DFT results

Calculations on a shorted parallel-plate capacitor made of (0001)-oriented WZ GaN and (101)-oriented, oxygen-terminated IrO$_2$ electrodes (8 cation planes thick, rutile IrO2 strained to fit the film, single domain, planes counted from the interface that the polarization points away from) with r2SCAN+rVV10 (remark: not checked against measurements; the electrode is strained by up to 5.6%; an interface reacted) yield an out-of-plane polar cation-anion offset in cation plane 1 of 0.61 Å, an out-of-plane polar cation-anion offset in cation plane 2 of 0.64 Å, an out-of-plane polar cation-anion offset in cation plane 3 of 0.64 Å, an out-of-plane polar cation-anion offset in cation plane 4 of 0.64 Å, an out-of-plane polar cation-anion offset in cation plane 5 of 0.64 Å and an out-of-plane polar cation-anion offset in cation plane 6 of 0.64 Å. Calculations on amorphous InGaZnO$_4$ with an O vacancy (N = 168 atoms, sample 4) with HSE06 (relaxed in HSE06) + transition-state theory with r2SCAN prefactors (remark: a learned potential made the glass; not checked against measurements) yield a log10 of the defect's diffusivity in cm²/s (at 100 °C, Fermi level at the conduction band minimum, with trapping at charge 0) of -21.3, a log10 of the defect's diffusivity in cm²/s (at 200 °C, Fermi level at the conduction band minimum, with trapping at charge 0) of -17.0, a log10 of the defect's diffusivity in cm²/s (at 300 °C, Fermi level at the conduction band minimum, with trapping at charge 0) of -14.2 and a log10 of the defect's diffusivity in cm²/s (at 400 °C, Fermi level at the conduction band minimum, with trapping at charge 0) of -12.3. Calculations on the second transition state in the aqueous cleavage of the Si-Si bond of SiH(SiH3)2-SiH3 (a cluster model of silicon) by water (helped by NH3) (3 further explicit waters, etchant at 1 mol/L, associative path; at this point: Si-Si breaks) with ωB97M-V/SMD//B3LYP-D4 yield a Si-Si Wiberg bond order (bond to the leaving group) of 0.34, an intrinsic atomic orbital charge on the central Si of 0.55 e and an intrinsic atomic orbital charge on the leaving Si of -0.14 e. With PBEsol ΔSCF on r2SCAN+rVV10 geometries, we obtain for a Ga atom (in C2H6Ga; bonded to 2 C, and to 2 O of the surface) of reacted GaMe3 (split into C2H6Ga (on O) and CH3 (on Zn)) on hydroxylated (0001) surface of wurtzite ZnO with 5.6 bridging OH groups per nm² (0.92 nm⁻² coverage) (remark: its lab check passed, but had no case like this; the slab has an unscreened polarization field; the slab's own field lowers the top's lines by roughly 0.2 eV against the substrate's; its calibration, in a metal, may not carry over; other products may be lower) a core-level Ga 2p3/2 binding energy (from the vacuum level of the adsorbate-free surface, calibrated to one measured line) of 1120.26 eV. Calculations on the reaction Si-C + H2 → Si-H + H-C of one molecule with one Si-C bond in Si$_{40}$O$_{40}$N$_{18}$C$_{10}$H$_{14}$ model of amorphous SiOCN with 11 at.% hydrogen (at one 1.98 Å bond picked for a low transition state, with the attacked Si bonded to 2 O, 1 N and 1 C, and the leaving C to 2 H and 2 Si at angles of 97°, 109° and 140° to the bond) with r2SCAN+rVV10 (remark: barely checked against measurements; the glass is a bond-switching model; other bonds change too; probably about 0.2 eV too low, to judge by coupled cluster on molecules) yield a transition-state energy (relative to the free gas and the empty glass) of 1.67 eV and an activation barrier (from the molecule's lowest state beside the bond) of 1.80 eV. Calculations on layered hexagonal (held flat) GaN with Ca on 16.7% of the cation sites and Ge on 16.7% of the cation sites (stress-free, one quasi-random Ga32Ca8Ge8N48 cell) with r2SCAN+rVV10 (remark: not checked against measurements) yield an energy relative to the wurtzite phase of 392.3 meV per formula unit. With LDA, we obtain for polar orthorhombic (Pca21) ZrO$_2$ with Ca on 3.12% of the cation sites and compensating vacancies on 1.56% of the O sites ((111)-oriented film at 0% epitaxial strain, biaxial, one Zr$_{31}$CaO$_{63}$ special quasirandom structure, uniform switching in which polar layers become spacers and vice versa) (remark: the same calculation in r2SCAN+rVV10 missed its lab check; real films switch at far lower fields) an intrinsic coercive field from the path's steepest slope (forward) of 9.4 MV/cm and an intrinsic coercive field from the path's steepest slope (backward) of 6.8 MV/cm. Calculations on HfCl4 adsorbed on a full inhibitor layer of ethanethiol (bound by EtSH + OH* → C2H5S* + H2O; 3.3 per nm²), less one molecule per cell, on amorphous HfO$_2$ surface bearing 6.7 OH groups per nm² (1.19 nm² surface unit cell) with HSE06-D3(BJ)//r2SCAN+rVV10 (remark: not checked against measurements; includes a rearrangement of the surface; one patch of a glass that a learned potential made) yield a molecular adsorption energy (negative if bound) of -2.37 eV.